{"compound": "antiparallel bilayer of boron phosphide with its upper layer shifted 7/12 of the cell's long diagonal from Ab Ac stacking", "system": "sites lettered from the bottom, anions in capitals, Ab Ba is at 1/3", "method": "r2SCAN+rVV10", "remark": "not checked against measurements", "energy relative to Ab Ba stacking [meV per unit cell]": -33.17, "interlayer spacing between the facing atomic planes [Å]": 3.743}